- CdZn6S7 [C2], neutral zinc vacancy (V_Zn) (site 3 of 3), 28-atom supercell, referenced to the pure elements: MACE-MPA-0 (machine-learned potential) E_f 3.53 eV
- Zn5Se3Te2 [R3m], neutral zinc vacancy (V_Zn) (site 5 of 5), 40-atom supercell, referenced to the pure elements: vdW-DF3-opt2 (remark: doubtful: it includes the strain energy of another functional's geometry) E_f 2.30 eV
- Hf3ZrSe6Te2 [P2/m], neutral antisite hafnium on the tellurium sublattice (Hf_Te), 24-atom supercell, referenced to the pure elements: PET-OMat-S (machine-learned potential) (remark: doubtful: it includes the strain energy of another functional's geometry) E_f 2.89 eV
- In2S2Se, neutral Se vacancy in a sheet, 35-atom cell, from the pure elements: PBEsol+D3 (remark: doubtful: it includes the strain energy of another functional's geometry) E_f 1.56 eV
- ScMnRh6 [Pmmm], neutral interstitial oxygen (O_i), 32-atom supercell, referenced to the pure elements: r2SCAN meta-GGA E_f -1.40 eV
- Ca2Pd4AlGe3 [P-4m2], neutral palladium self-interstitial (Pd_i), 30-atom supercell, referenced to the pure elements: rev-vdW-DF2 (remark: doubtful: it includes the strain energy of another functional's geometry) E_f 1.09 eV
- Ti2AgCuAl2 [Amm2], neutral Ag vacancy (12-fold site), 36-atom cell, from the pure elements: PET-OMat-S (machine-learned potential) E_f 0.94 eV
- CsCuSe4 [P2_12_12_1], neutral interstitial argon (Ar_i), 48-atom supercell, referenced to the pure elements: r2SCAN meta-GGA E_f 1.23 eV
- SrPtPoO6 [P312], neutral oxygen vacancy (V_O), 27-atom supercell, referenced to the pure elements: SCAN (remark: doubtful: it includes the strain energy of another functional's geometry) E_f 2.36 eV
- Sc3Ag3InSe8 [R-3m], neutral Sc interstitial, 30-atom cell, from the pure elements: SCAN+rVV10 (remark: doubtful: it includes the strain energy of another functional's geometry) E_f -4.63 eV
- TiCuAl [I4mm], neutral Cu vacancy, 27-atom cell, from the pure elements: r2SCAN meta-GGA E_f 1.19 eV
- W3MoC2 [P2/m], neutral carbon vacancy (V_C) (site 3 of 4), 36-atom supercell, referenced to the pure elements: MACE-MPA-0 (machine-learned potential) E_f 1.11 eV